DFT results

When a 2D Al2Te3 monolayer of the α-In2Se3 structure type (in a form with both metals fourfold, on its own relaxed lattice) is calculated with r2SCAN (remark: not checked against measurements), the ΔE relative to the polar phase is 143.52 meV per 5-atom cell.
We ran r2SCAN on a 2D In2O3 monolayer of the α-In2Se3 structure type (in a form that is polar, but stacked as AbBaC, on the polar form's lattice) (remark: not checked against measurements) and found that its ΔE relative to the polar phase is -3.45 meV per 5-atom cell.
We ran r2SCAN+rVV10 on an α-In2Se3-type monolayer of In2Se2Te (Se-In-Te-In-Se from the bottom) (in a form with sixfold metals and the middle anion off-centre, on the polar form's lattice) (remark: not checked against measurements) and found that its ΔE relative to the polar phase is -52.33 meV per 5-atom cell.
When an α-In2Se3-type monolayer of AlGaSe3 (Se-Al-Se-Ga-Se from the bottom) (the polar form is the one with its fourfold metal below, in a form with sixfold metals and the middle anion off-centre, on its own relaxed lattice) is calculated with PBEsol (remark: not checked against measurements), the ΔE relative to the polar phase is -130.89 meV per 5-atom cell.